DFT results

When Fe5Sn(PO4)6 (R3) is calculated with r2SCAN+U shifted to the HSE06 gap, the RI (long-wavelength limit) is 1.84, the ε∞ is 3.37, the 589 nm refractive index is 1.93, the long-wavelength birefringence is 0.041, the birefringence Δn at 589 nm is 0.054 and the photon energy at which the direct absorption coefficient reaches 1 μm⁻¹ is 1.29 eV.

We ran r2SCAN+rVV10 shifted to the HSE06 gap on Tl2TeS3 (Pnma) and found that its RI (long-wavelength limit) is 3.04, its ε∞ is 9.25, its 589 nm refractive index is 3.73, its long-wavelength birefringence is 0.292, its birefringence Δn at 589 nm is 0.468 and its photon energy at which the direct absorption coefficient reaches 1 μm⁻¹ is 1.96 eV.

We ran r2SCAN+U shifted to the HSE06 gap on Li2NiMn2TiO8 (C2/m) and found that its RI (long-wavelength limit) is 2.23, its ε∞ is 4.98, its 589 nm refractive index is 2.34, its long-wavelength birefringence is 0.144, its birefringence Δn at 589 nm is 0.169 and its photon energy at which the direct absorption coefficient reaches 1 μm⁻¹ is 3.23 eV.

When C12H10ClFN2O2 (P-1) is calculated with r2SCAN+rVV10 shifted to the HSE06 gap, the RI (long-wavelength limit) is 1.79, the ε∞ is 3.19, the 589 nm refractive index is 1.84, the long-wavelength birefringence is 0.347, the birefringence Δn at 589 nm is 0.406 and the Abbe no. is 18.

We ran r2SCAN+rVV10 shifted to the HSE06 gap on GaAtCl (C2/m) and found that its RI (long-wavelength limit) is 2.20, its ε∞ is 4.82, its 589 nm refractive index is 2.36, its long-wavelength birefringence is 0.343, its birefringence Δn at 589 nm is 0.462 and its photon energy at which the direct absorption coefficient reaches 1 μm⁻¹ is 2.50 eV.

When Ba2(CN2)Br2 (C2/m) is calculated with r2SCAN+rVV10 shifted to the HSE06 gap, the RI (long-wavelength limit) is 1.82, the ε∞ is 3.32, the 589 nm refractive index is 1.86, the long-wavelength birefringence is 0.220, the birefringence Δn at 589 nm is 0.243 and the Abbe no. is 33.

We ran r2SCAN+rVV10 shifted to the HSE06 gap on La2YCuTe5 (Cmc21) and found that its RI (long-wavelength limit) is 3.36, its ε∞ is 11.3, its 589 nm refractive index is 3.73, its long-wavelength birefringence is 0.031, its birefringence Δn at 589 nm is 0.344 and its photon energy at which the direct absorption coefficient reaches 1 μm⁻¹ is 1.01 eV.

We ran r2SCAN shifted to the HSE06 gap on Tl2Pb2O3 (C2/c) and found that its RI (long-wavelength limit) is 2.55, its ε∞ is 6.49, its 589 nm refractive index is 2.87, its long-wavelength birefringence is 0.157, its birefringence Δn at 589 nm is 0.291 and its photon energy at which the direct absorption coefficient reaches 1 μm⁻¹ is 2.45 eV.

We ran r2SCAN shifted to the HSE06 gap with spin–orbit coupling on Cs2US2Br4 (C2/m) and found that its RI (long-wavelength limit) is 2.01, its ε∞ is 4.06, its 589 nm refractive index is 2.16, its long-wavelength birefringence is 0.206, its birefringence Δn at 589 nm is 0.247 and its photon energy at which the direct absorption coefficient reaches 1 μm⁻¹ is 2.33 eV.

We ran r2SCAN+rVV10 shifted to the HSE06 gap on GeO2N (P2/m) and found that its RI (long-wavelength limit) is 1.69, its ε∞ is 2.85, its 589 nm refractive index is 1.71, its long-wavelength birefringence is 0.093, its birefringence Δn at 589 nm is 0.097 and its Abbe no. is 52.

We ran r2SCAN shifted to the HSE06 gap on Tb3CuGeSe7 (P6_3) and found that its RI (long-wavelength limit) is 2.82, its ε∞ is 7.98, its 589 nm refractive index is 3.12, its long-wavelength birefringence is 0.044, its birefringence Δn at 589 nm is 0.095 and its photon energy at which the direct absorption coefficient reaches 1 μm⁻¹ is 2.38 eV.

When LiHgUCl6 (P312) is calculated with r2SCAN+rVV10 shifted to the HSE06 gap, the RI (long-wavelength limit) is 2.00, the ε∞ is 4.00, the 589 nm refractive index is 1.41, the long-wavelength birefringence is 0.141, the birefringence Δn at 589 nm is 0.632 and the photon energy at which the direct absorption coefficient reaches 1 μm⁻¹ is 1.59 eV.

When PbCuScSe3 (Cmcm) is calculated with r2SCAN shifted to the HSE06 gap with spin–orbit coupling, the RI (long-wavelength limit) is 3.37, the ε∞ is 11.3, the 589 nm refractive index is 4.53, the long-wavelength birefringence is 0.123, the birefringence Δn at 589 nm is 0.171 and the photon energy at which the direct absorption coefficient reaches 1 μm⁻¹ is 1.84 eV.

When V3W(PO4)6 (P1) is calculated with r2SCAN+U shifted to the HSE06 gap, the RI (long-wavelength limit) is 1.89, the ε∞ is 3.59, the 589 nm refractive index is 1.99, the long-wavelength birefringence is 0.046, the birefringence Δn at 589 nm is 0.052 and the photon energy at which the direct absorption coefficient reaches 1 μm⁻¹ is 2.75 eV.

We ran r2SCAN+rVV10 shifted to the HSE06 gap on C14H10N4 (P2_1/c) and found that its RI (long-wavelength limit) is 1.75, its ε∞ is 3.07, its 589 nm refractive index is 1.79, its long-wavelength birefringence is 0.130, its birefringence Δn at 589 nm is 0.145 and its Abbe no. is 32.

We ran r2SCAN+rVV10 shifted to the HSE06 gap on C8H9FN6O (P-1) and found that its RI (long-wavelength limit) is 1.79, its ε∞ is 3.19, its 589 nm refractive index is 1.84, its long-wavelength birefringence is 0.453, its birefringence Δn at 589 nm is 0.512 and its Abbe no. is 21.